Formula	Theory	Valence band offset (K₂S relative to Rb₂PtS₂) [eV]	Conduction band offset (K₂S relative to Rb₂PtS₂) [eV]
cubic K₂S(110)/orthorhombic Rb₂PtS₂(001) heterojunction	r2SCAN+rVV10 with HSE06 band edges	-1.53	-0.583